Calculated properties

Calculations on hexagonal-diamond Ge (space group P63/mmc) (+2.4% biaxial strain in the (0001) plane, other dimensions held) with r²SCAN yield an avg. in-plane stress (+ = tension) of 3.932 GPa. Calculations on rhombohedral AlF₆Rh (space group R3̄) with LDA (remark: doubtful) yield a mh* (harmonic average over directions) of 7.739 m_0.